Computed values

C_O in the TiN(001)–m-HfO2(010)–TiN(001) capacitor stack with 7.5 surplus O per nm², in m-HfO2, 9.9 Å from the outermost atomic plane of the electrode at interface 1, coordinated by 3 Hf, 9.4×10¹³ cm⁻² | LAK (remark: one site in one model) | charge state at the electrode's Fermi level -1 e | number of Bader electrons that the electrode gains from the defect -0.35 | Bader charge of the C atom -1.54 e